Simulation summary

MS-PBEl run on PuRh2 [Fd-3m], neutral Pu vacancy (VPu), in the plutonium-rich limit, using a cell of 24 atoms (remark: doubtful: it includes the strain energy of another functional's geometry) finished: formation energy E_f = 3.3 eV
HSE03 run on Ag3PTe4 [Pmn2_1], (100) slab, 4.3 Å thin film finished: computed min. direct gap = 1.018 eV
HSE06 run on K2TiBr4I2 [C2/m] finished: computed widest DOS gap near the Fermi level E_F = 2.439 eV, computed E_LUMO − E_HOMO = 2.439 eV
PBEsol run on CdGa2SiO6 [P-3m1], neutral Cd on the Ga site (CdGa), pure-element reservoirs, 40-atom supercell (remark: doubtful) finished: formation energy E_f = 3.9 eV